First-principles data

Task: estimate the PBEsol result for the (11-20) surface of Al2AsInP2 (space group #156) (6.0 Å thick layer).
Answer: CBM depth below vacuum 5.0 eV

Q: What does PBE0@PBE give for the (100) surface of SnSiO4 (space group Pmn21) (4.4 Å film)?
A: The CBM depth below vacuum is 6.5 eV.

Task: estimate the PBE result for the (100) surface of ZnO (zinc oxide) (space group #136) (5.6 Å thick layer).
Answer: CBM depth below vacuum 4.1 eV
As measured, ZnO (P63mc) has an electron affinity of 4.17 eV (from conduction band minimum versus vacuum).

Q: What does LAK give for the (10-10) surface of BaCP2 (space group #166) (9.0 Å thick layer)?
A: The CBM depth below vacuum is 3.6 eV.

Q: What does r2SCAN give for the (010) surface of ordered In0.8Al0.2As (space group #8) (4.3 Å thick layer)?
A: The CBM depth below vacuum is 3.5 eV.

Task: estimate the LDA result for the (11-20) surface of CdHgSeTe (space group P3m1) (6.8 Å film).
Answer: CBM depth below vacuum 4.5 eV

Task: estimate the r2SCAN result for the (11-20) surface of 2H-gallium arsenide (8.1 Å thick layer).
Answer: CBM depth below vacuum 3.7 eV
Experimentally, GaAs (F-43m) has an electron affinity of 4.07 eV (p-type).

Task: estimate the PBE result for the (100) surface of FTeY (space group #129) (10.1 Å thick layer).
Answer: CBM depth below vacuum 3.4 eV

Task: estimate the HSEsol result for a free-standing 2D crystal of BiSb3Te6 (space group #6) (2-layer stack).
Answer: CBM depth below vacuum 4.4 eV

Task: estimate the LAK result for the (110) surface of Li3Cl2I (space group I4/mmm) (13.7 Å film).
Answer: CBM depth below vacuum 1.1 eV

Task: estimate the HSE06@PBE result for the (11-20) surface of AlGa2P3 (space group #156) (3.9 Å thick layer).
Answer: CBM depth below vacuum 3.4 eV

Q: What does HSE06 give for the (11-20) surface of ordered PbSe0.5Te0.5 (space group #166) (8.9 Å thick layer)?
A: The CBM depth below vacuum is 3.6 eV.

Q: What does r²SCAN+D3(BJ) give for a free-standing 2D crystal of Pt2Se3Te3Zr (space group #8) (2-layer stack) (remark: doubtful)?
A: The CBM depth below vacuum is 4.4 eV.

Task: estimate the vdW-DF-cx result for the (11-20) surface of Cd2PSbSr (space group #156) (6.8 Å thick layer).
Answer: CBM depth below vacuum 3.5 eV

Task: estimate the PBE result for the (010) surface of ordered Zr0.5Ti0.5O2 (space group #7) (15.0 Å thick layer).
Answer: CBM depth below vacuum 4.3 eV

Task: estimate the LDA result for a free-standing 2D crystal of ordered W0.5Mo0.5Te2 (space group #8) (2-layer stack) (remark: doubtful).
Answer: CBM depth below vacuum 4.1 eV

Q: What does LDA give for a sheet of SnSSe (space group Cm) (1 layer) (remark: doubtful)?
A: The CBM depth below vacuum is 5.4 eV.

Task: estimate the PBE result for the (010) surface of AlGaIn2Sb4 (space group #8) (4.5 Å thick layer).
Answer: CBM depth below vacuum 3.8 eV

Q: What does LDA give for the (010) surface of In2Al2N3As (space group Cm) (3.5 Å film)?
A: The CBM depth below vacuum is 3.7 eV.

Q: What does PBEsol give for a neutral arsenic antisite on the phosphorus site (As_P) (site 3 of 5) in a sheet of AsGe5P5Si (periodic cell with 36 atoms) (remark: doubtful)?
A: The CBM depth below vacuum is 4.0 eV.

Q: What does PBE give for the (0001) surface of alpha-gallium oxide (11.2 Å thick layer)?
A: The CBM depth below vacuum is 4.1 eV.
In the lab, Ga2O3 (C2/m) shows an electron affinity of 4 eV.

Task: estimate the PBE+D4 result for the (001) surface of rocksalt aluminum nitride (16.2 Å thick layer).
Answer: CBM depth below vacuum 1.2 eV
Experiment gives AlN (wurtzite, P63mc) an electron affinity of 1.9 eV (298 K).

Q: What does rSCAN give for the (10-11) surface of CaMg2Sb2 (space group P-3m1) (17.7 Å film)?
A: The CBM depth below vacuum is 4.1 eV.

Q: What does MS2 give for the (010) surface of monoclinic sodium hydroxide (10.1 Å thick layer)?
A: The CBM depth below vacuum is 1.3 eV.

Q: What does AM05 give for the (11-20) surface of SrMgSeTe (space group R3m) (6.5 Å film)?
A: The CBM depth below vacuum is 2.0 eV.

Task: estimate the PBEsol+D3(BJ) result for a free-standing 2D crystal of ordered GaSe0.5S0.5 (space group #164) (1 monolayer) (remark: doubtful).
Answer: CBM depth below vacuum 3.9 eV

Task: estimate the rev-vdW-DF2 result for a free-standing 2D crystal of BN (boron nitride) (space group #187) (4-layer stack) (remark: doubtful).
Answer: CBM depth below vacuum 1.7 eV
Measurements on BN (cubic, F-43m) find an electron affinity of -0.3 eV.

Task: estimate the PBE result for a (0001) film of SiO2 (about 9 Å thick).
Answer: CBM depth below vacuum 4.8 eV

Task: estimate the r2SCAN result for the (11-20) surface of Si5Sn (space group #156) (6.0 Å thick hydrogen-passivated film).
Answer: CBM depth below vacuum 3.3 eV

Task: estimate the r²SCAN+D3(BJ) result for the (110) surface of beta-magnesium silicide (6.7 Å thick layer).
Answer: CBM depth below vacuum 4.0 eV

Task: estimate the LDA result for the (11-20) surface of ordered CdS0.2Te0.8 (space group #160) (4.5 Å thick layer).
Answer: CBM depth below vacuum 3.7 eV

Task: estimate the PBEsol+D3(BJ) result for a free-standing 2D crystal of GaInSSe (space group #160) (3-layer stack) (remark: doubtful).
Answer: CBM depth below vacuum 4.5 eV